Simulation summary

- Si, V_Si-Te_Si pair, in the q = -2 charge state: r2SCAN (remark: such values missed their lab check; one k-point can split like atoms by about 0.3 eV; the frozen core may make Si's shifts 10 to 20% too large) initial-state EB(defective) − EB(pristine) for Si 2p, averaged over 6 atoms 2.9 Å from the defect center -0.70 eV, initial-state EB(defective) − EB(pristine) for Si 2p, averaged over 3 atoms 4.0 Å from the defect center -0.58 eV, initial-state EB(defective) − EB(pristine) for Si 2p, averaged over 6 atoms 4.8 Å from the defect center -0.44 eV